compound	case	functional	remark	E_seg at the most stable segregation site, relative to a substitutional site in bulk CuAl₂ (negative if bound) [eV]
Sn on Cu sites at the (211) twin boundary in θ-CuAl₂	solute concentration at the boundary of 1 atom/0.74 nm²	RPBE	not checked against measurements; a lower, rearranged form isn't counted	-0.32